At the PBEsol level, In2GaN3 (space group P3m1) ((0001) in-plane biaxial strain of -3%) shows a V/N of 14 Å^3/atom.

At the PBEsol level, CaPbCrNbO6 (space group F-43m) shows a maximum spin magnetic moment on a single atom of 2.499 Bohr magnetons.